formula; case; method; remark; nuclear quadrupole coupling constant C_Q of ¹⁷O [MHz]; EFG asymmetry parameter η
melt-quenched amorphous InGaZnO4 (quench rate 270 K/ps); "O atom (bonded to 3 In and 1 Ga; 3.85 Å from the defect) at an O vacancy holding one H (charge -1; as H on metal; the missing O was bonded to 1 In, 1 Ga and 2 Zn; nearest metals Zn at 1.8 Å, In at 2.0 Å, Ga at 2.2 Å, Zn at 2.3 Å and In at 3.4 Å)"; r2SCAN; "such values missed their lab check; a learned potential made the glass; it may ionize in a larger cell; metals trap two of the electrons, and in HSE06 such forms are almost never as stable as charge +1; includes a lasting rearrangement of the glass; the sign means little, as η is near 1"; 2.73; 0.92